r2SCAN ΔSCF on r2SCAN+rVV10 geometries run on α-cristobalite SiO₂(101) surface with 4.9 single silanol groups per nm², surface O atom (bonded to Si, and to Ga of the adsorbate; 0.4 Å below the adsorbate-free surface's top heavy atom) beside the adsorbed product of the step Ga-O-H* + HfCl4 → Ga-O-HfCl3* + HCl (earlier: GaMe3 binds at O-H and loses Me as CH4, then H2O replaces the grafted group's Me with OH, releasing CH4 (twice)), surface concentration Γ = 0.61 nm⁻² (remark: its lab check passed, but had no case like this; the product may have lower forms) finished: O 1s XPS binding energy referred to the vacuum level of the surface before adsorption and calibrated to a single measured peak = 536.93 eV, O 1s core-level shift with respect to the substrate line = -1.05 eV, O 1s CLS in the initial-state approximation, relative to the substrate peak = -0.70 eV, final-state component of the O 1s CLS (referenced to the substrate line) = -0.35 eV
hybrid DFT (HSE06) run on cubic Y2O3 (space group Ia-3), Cu on Y's site, on the 8a site with 6 O neighbours at a mean 2.28 Å (remark: less sure for a partly filled d or f shell; a charge may not be stable; the host's gap may be too narrow; this method missed its lab check) finished: donor level (+/0) above E_v = 0.51 eV, donor level (+/0) below E_c = 5.14 eV
HSE06 on r2SCAN geometries run on amorphous Ga-Zn-O with Ga:Zn = 5:1, Ga atom (neighbours O at 1.85, 1.87, 1.93 and 1.96 Å; nearest metal Ga at 2.85 Å; 2.28 Å from the defect) at an O vacancy holding one H (charge 0; as H on metal; the missing O was bonded to 3 Ga; nearest metals Ga at 1.7 Å, Ga at 2.2 Å, Ga at 2.3 Å, Zn at 3.2 Å and Ga at 3.5 Å) (remark: not checked against measurements; a learned potential made the glass; this method's Ga and In couplings were 30 to 70% too small in two measured radicals; the isotropic part lacks core polarization; this form is never the stable one in HSE06) finished: Fermi contact term of the ⁶⁹Ga nucleus = 277 MHz, ⁶⁹Ga hyperfine tensor principal component with the smallest absolute value = 254 MHz, intermediate-magnitude ⁶⁹Ga A-tensor principal component = 255 MHz, largest-magnitude ⁶⁹Ga A-tensor principal component = 320 MHz
rev-vdW-DF2//r2SCAN+rVV10 run on clean Ru(0001), reaction Hf(NMe2)4 → C8H23HfN4* + H* (by C-H scission; Hf(NMe2)4 = tetrakis(dimethylamido)hafnium) at a full inhibitor layer of pyridine (bound by pyridine → pyridine*; 2.5 per nm²), 1.57 nm² surface unit cell (remark: not checked against measurements; an unconfirmed saddle; the inhibitors move aside, over an unknown barrier) finished: E_TS relative to the separated reactants = 0.38 eV, activation barrier from the adsorbed state = 1.15 eV, ΔE_TS, inhibited minus uninhibited surface, each at its best site = 3.21 eV